With HSE06 ΔSCF on r2SCAN+rVV10 geometries, we obtain for a C atom (bonded to 2 H and 2 C) of intact adsorbed (3-dimethylaminopropyl)dimethylindium on non-crystalline InGaZnO₄ carrying 6.9 OH per nm² of surface (coverage 0.86 × 10¹⁴ cm⁻²) (remark: its lab check passed, but had no case like this; one small patch, and a learned potential made the glass; the surface is metastable, as it has a lower form; partly dissociated, with a bond stretched by over 18%; a bond of the surface opens) a C 1s binding energy (referenced to the vacuum level of the adsorbate-free surface, calibrated to one measured line) of 289.59 eV.